First-principles data

* Pt (Fm-3m), B migration by the interstitial mechanism, fcc: DFT (r2SCAN) energy barrier for three-dimensional migration 1.22 eV
* Ga2O3, Li diffusing interstitially, β-phase, +1 charge state: RPA+ on HSE06's orbitals (remark: this method missed its lab check) migration energy E_m parallel to [0 1 0] 0.35 eV
* Si (Fd-3m, no. 227), Ge diffusing interstitially, diamond-cubic, +2 charge state: DFT (r2SCAN) (remark: In r2SCAN, at the highest saddle, a mostly empty level lies below the host's valence edge, so the defect may not quite hold this charge there) energy barrier for three-dimensional migration 1.44 eV
* t-Te, v_Te migration, path: the easiest: r2SCAN+rVV10 on a learned potential's paths migration barrier 0.23 eV
* ZnTe, Pd diffusing interstitially, zinc-blende, neutral: RPA+ on HSE06's orbitals (remark: this method missed its lab check) migration barrier in all three dimensions 0.20 eV
* SrCl2, Sr migration by the vacancy mechanism, fluorite-type, charge -2: hybrid DFT (HSE06) (remark: not checked against measurements) 1NN hop barrier (d = 4.95 Å) 1.56 eV
* Y2O3 (Ia-3, no. 206), vanadium diffusing interstitially, bixbyite, +2 charge state, unpaired electrons: 3: hybrid DFT (HSE06) energy barrier for three-dimensional migration 2.33 eV
* SiC (P63mc, no. 186), Zn diffusing interstitially, 4H, +2 charge state: hybrid DFT (HSE06) E_m in the (0 0 1) plane 1.35 eV
* ZnSe (F-43m, no. 216), P diffusing interstitially, zinc-blende, +1 charge state: hybrid DFT (HSE06) energy barrier for three-dimensional migration 0.83 eV
* ZrO2, Ga–vacancy pair moving on the Zr sublattice, monoclinic, -5 charge state: RPA+ on r2SCAN's orbitals (remark: The guest and the vacancy have formal charges of one sign, so they may repel, and be kept together only by the definition; this method missed its lab check) migration energy E_m parallel to [0 1 0] 2.55 eV
* TiO2, C diffusing interstitially, anatase, +4 charge state: DFT (r2SCAN) (remark: this method missed its lab check) migration barrier in all three dimensions 1.41 eV
* AlN (P63mc, no. 186), In–vacancy pair moving on the Al sublattice, wurtzite, -3 charge state: hybrid DFT (HSE06) E_m in the (0 0 1) plane 2.42 eV, energy of the highest-lying transition state in which the impurity atom moves 1.16 eV
* MoS2, Ti diffusing interstitially, bulk 2H, +2 charge state, unpaired electrons: 2: DFT (r2SCAN) (remark: r2SCAN's barrier changed by -0.16 eV from the smaller supercell to the larger, so it may not be converged in the cell's size; this method missed its lab check) E_m in the (0 0 1) plane 1.10 eV
* Sc2O3, H diffusing interstitially, bixbyite, +1 charge state: RPA+ on HSE06's orbitals (remark: this method missed its lab check) migration barrier in all three dimensions 1.01 eV
* HfZrO4, Na diffusing interstitially, ordered ferroelectric, +1 charge state: RPA+ on r2SCAN's orbitals (remark: this method missed its lab check) migration energy E_m parallel to [1 0 0] 2.16 eV
* SnO2, Sn migration by the vacancy mechanism, rutile, charge -4: hybrid DFT (HSE06) (remark: In 72 sites r2SCAN's value is 3.32 eV, so it may not be converged with the cell's size; r2SCAN's value in the smaller cell, where this and the later corrections are taken, differs from the larger cell's by 0.36 eV; not checked against measurements) 2NN hop barrier (d = 3.73 Å) 3.07 eV
* InGaZnO4, Fe diffusing interstitially, ordered crystalline, +2 charge state, unpaired electrons: 4: RPA+ on HSE06's orbitals (remark: this method missed its lab check) migration energy E_m parallel to [0 1 0] 0.36 eV
* Al2O3, Si–vacancy pair moving on the Al sublattice, θ-phase, -2 charge state: RPA+ on HSE06's orbitals (remark: this method missed its lab check) migration energy E_m parallel to [0 1 0] 3.46 eV
* Li8TaNb7O24 (R3, no. 146), v_Li migration, ion charge: 1, path: the easiest: HSE06 on a learned potential's paths migration barrier 1.19 eV
* CaF2, H diffusing interstitially, fluorite-type, -1 charge state: RPA+ on r2SCAN's orbitals (remark: this method missed its lab check) migration barrier in all three dimensions 0.63 eV
* SrTiO3, Ru diffusing interstitially, tetragonal, +1 charge state, unpaired electrons: 1: hybrid DFT (HSE06) (remark: The search reached its limit of time before it had tried every likely hop, so a lower path is likelier than usual; The lowest form's or the saddle's largest moves, in the smaller cell and then in HSE06, add up to over 0.8 Å, so HSE06's value is less sure; this method missed its lab check) migration barrier in all three dimensions 2.13 eV
* GaN (P63mc, no. 186), Sn diffusing interstitially, wurtzite, +4 charge state: hybrid DFT (HSE06) (remark: In r2SCAN a form with the displaced host atom further from the guest, or the host further rearranged, lies up to 0.5 eV below the lowest compact form) E_m in the (0 0 1) plane 2.06 eV
* GaAs, Ge migration by the interstitial mechanism, zinc-blende, charge 0: DFT (r2SCAN) migration barrier in all three dimensions 0.77 eV
* ZrSiO4 (I41/amd, no. 141), Cu diffusing interstitially, zircon-type, +2 charge state, unpaired electrons: 1: hybrid DFT (HSE06) E_mig along [0 0 1] 0.31 eV